First-principles data

With DFT (LDA), we obtain for a (111)-oriented Cr1 H6 Sc2 surface [Fm-3m] (11.2 Å thick film) an ionization potential of 3.40 eV.